DFT results

compound & case & functional & remark & reaction free energy (25 °C, 1 bar of each gas) [eV] & reaction free energy (400 °C, 1 bar of each gas) [eV] & reaction free energy (900 °C, 1 bar of each gas) [eV] \\
\hline
non-crystalline La₂Hf₂O₇ & reaction La-O + HCl → La-Cl + H-O of one molecule with one La-O bond, one bond, 2.41 Å, low-TS and low-product site, attacked La: 6 O, leaving O: 1 Hf, 2 La, at 86° and 117° to the bond & r2SCAN+rVV10 & this method missed its lab check on reaction energies; a learned potential made the glass; other bonds change too; the search is unsure in glasses with a metal; the molecule falls apart with no barrier; the attacked bond doesn't fully break; the energy may include a settling of the glass & -1.81 & -1.24 & -0.51 \\